First-principles data

Crystal, Case, Method, Remark, Result
Sb in place of one Ta atom 0.9 Å below the N-terminated ε-TaN(10-11) surface, Sb relaxes off the site, RPBE on rescaled rev-vdW-DF2 geometries, "the same calculation in rev-vdW-DF2 missed its lab check on pure metals; metastable, as a structure with a displaced host atom lies lower", "substitution energy of Sb for Ta (Sb referenced to gas-phase SbH3 minus 3/2 H2, Ta to solid Ta) 1.21 eV; segregation energy ΔE_seg referenced to a like site 3.3 Å beneath the surface (negative values favour this site) -2.52 eV"
Br_Ti in the outermost plane of the mixed Si/Ti-terminated C54-TiSi2(131) surface, "a < b < c setting, Br relaxes off-site", RPBE on rescaled rev-vdW-DF2 geometries, "the same calculation in rev-vdW-DF2 missed its lab check on pure metals; metastable, as the impurity lies lower away from the site", "incorporation energy of Br in place of Ti (Br supplied by gaseous HBr minus ½ H2, displaced atom going to crystalline Ti) 0.74 eV"